Calculated properties

Li2PoCl6 in P-31m; r²SCAN; calculated bandgap: 3.59 eV